| Compound | Space group | Theory | Result |
|---|---|---|---|
| Cu2CdSnS2TeSe | No. 1 | GGA-PBEsol | shear modulus (VRH average) 22.40 GPa; aggregate Young's modulus Y (VRH) 60.22 GPa; maximum phonon frequency at Γ (simulation cell) 311.2 cm-1; E_mix (ref. Cu2CdSnS2Se2 and Cu2CdSnS2Te2, both C2) 5.634 meV atom⁻¹; polycrystalline Poisson's ratio ν (Hill average) 0.344; polycrystalline longitudinal elastic wave velocity v_l 4.117 km s⁻¹ |
| Sr2Ge | No. 225 | GGA-PBEsol | shear modulus (VRH average) 17.67 GPa; aggregate Young's modulus Y (VRH) 44.21 GPa; second-order elastic constant C11 65.25 GPa; second-order elastic constant C12 11.77 GPa; second-order elastic constant C44 13.31 GPa |
| Hf2ZrAl3 | No. 65 | PET-OMat-S (machine-learned potential) | shear modulus (VRH average) 53.51 GPa; aggregate Young's modulus Y (VRH) 137.1 GPa; polycrystalline Poisson's ratio ν (Hill average) 0.281; polycrystalline longitudinal elastic wave velocity v_l 4.774 km s⁻¹; speed of sound (shear waves, polycrystal) 2.633 km s⁻¹; elastic-constant Debye temperature T_D 327.5 K |
| Nb4VMo | No. 164 | MACE-MPA-0 (machine-learned potential) | shear modulus (VRH average) 33.67 GPa; aggregate Young's modulus Y (VRH) 95.23 GPa; second-order elastic constant C11 227.0 GPa; second-order elastic constant C12 160.0 GPa; second-order elastic constant C13 171.1 GPa; second-order elastic constant C33 206.5 GPa |
| LaYSe3 | No. 62 | PET-OMat-S+D3(BJ) (machine-learned potential) | shear modulus (VRH average) 23.40 GPa; aggregate Young's modulus Y (VRH) 61.80 GPa; polycrystalline Poisson's ratio ν (Hill average) 0.321; polycrystalline longitudinal elastic wave velocity v_l 3.972 km s⁻¹; speed of sound (shear waves, polycrystal) 2.042 km s⁻¹; elastic-constant Debye temperature T_D 225.6 K |
| Nb5In3 | No. 65 | PET-OMat-S (machine-learned potential) | shear modulus (VRH average) 53.00 GPa; aggregate Young's modulus Y (VRH) 140.6 GPa; polycrystalline Poisson's ratio ν (Hill average) 0.327; polycrystalline longitudinal elastic wave velocity v_l 4.878 km s⁻¹; speed of sound (shear waves, polycrystal) 2.476 km s⁻¹; elastic-constant Debye temperature T_D 307.4 K |
| Ga6N4PAs | No. 156 | GGA-PBEsol | shear modulus (VRH average) 65.92 GPa; aggregate Young's modulus Y (VRH) 168.0 GPa; second-order elastic constant C11 214.0 GPa; second-order elastic constant C12 72.81 GPa; second-order elastic constant C13 71.92 GPa; second-order elastic constant C33 259.5 GPa |
| HfTaZrSi6 | P2 | PET-OMAD-S (machine-learned potential) | shear modulus (VRH average) 96.53 GPa; aggregate Young's modulus Y (VRH) 236.6 GPa; polycrystalline Poisson's ratio ν (Hill average) 0.226; polycrystalline longitudinal elastic wave velocity v_l 6.059 km s⁻¹; speed of sound (shear waves, polycrystal) 3.606 km s⁻¹; elastic-constant Debye temperature T_D 477.9 K |
| BaHN | Pnma | PET-MAD-S 1.6 (machine-learned potential) | shear modulus (VRH average) 25.02 GPa; aggregate Young's modulus Y (VRH) 58.41 GPa; polycrystalline Poisson's ratio ν (Hill average) 0.168; polycrystalline longitudinal elastic wave velocity v_l 3.614 km s⁻¹; speed of sound (shear waves, polycrystal) 2.284 km s⁻¹; elastic-constant Debye temperature T_D 287.7 K |
| Sc2ZrMg | No. 47 | PET-OMat-S (machine-learned potential) | shear modulus (VRH average) 25.50 GPa; aggregate Young's modulus Y (VRH) 65.53 GPa; polycrystalline Poisson's ratio ν (Hill average) 0.285; polycrystalline longitudinal elastic wave velocity v_l 4.854 km s⁻¹; speed of sound (shear waves, polycrystal) 2.661 km s⁻¹; elastic-constant Debye temperature T_D 307.6 K |
| IrPdZnGa | F-43m | MACE-MPA-0 (machine-learned potential) | shear modulus (VRH average) 40.75 GPa; aggregate Young's modulus Y (VRH) 113.7 GPa; second-order elastic constant C11 200.9 GPa; second-order elastic constant C12 171.8 GPa; second-order elastic constant C44 78.69 GPa; polycrystalline Poisson's ratio ν (Hill average) 0.396 |
| Y4Al2O | No. 139 | MACE-MPA-0 (machine-learned potential) | shear modulus (VRH average) 29.17 GPa; aggregate Young's modulus Y (VRH) 75.81 GPa; second-order elastic constant C11 125.3 GPa; second-order elastic constant C12 52.35 GPa; second-order elastic constant C13 36.25 GPa; second-order elastic constant C33 83.66 GPa |
| thortveitite-type In2Si2O7 | - | r2SCAN meta-GGA | shear modulus (VRH average) 69.45 GPa; aggregate Young's modulus Y (VRH) 183.6 GPa; polycrystalline Poisson's ratio ν (Hill average) 0.322; polycrystalline longitudinal elastic wave velocity v_l 7.273 km s⁻¹; speed of sound (shear waves, polycrystal) 3.731 km s⁻¹; elastic-constant Debye temperature T_D 542.9 K |
| Ca3ZnO4 | No. 221 | GGA-PBEsol | shear modulus (VRH average) 79.60 GPa; aggregate Young's modulus Y (VRH) 197.0 GPa; maximum phonon frequency at Γ (simulation cell) 410.0 cm-1; polycrystalline Poisson's ratio ν (Hill average) 0.237; polycrystalline longitudinal elastic wave velocity v_l 7.529 km s⁻¹; speed of sound (shear waves, polycrystal) 4.419 km s⁻¹ |
| TaNb2Te6H3 | No. 8 | rVV10 | shear modulus (VRH average) 26.44 GPa; aggregate Young's modulus Y (VRH) 66.08 GPa; polycrystalline Poisson's ratio ν (Hill average) 0.250 |
| K2Be2PAs | No. 187 | PET-OMat-S (machine-learned potential) | shear modulus (VRH average) 30.23 GPa; aggregate Young's modulus Y (VRH) 72.94 GPa; second-order elastic constant C11 120.3 GPa; second-order elastic constant C12 28.54 GPa; second-order elastic constant C13 8.63 GPa; second-order elastic constant C33 64.31 GPa |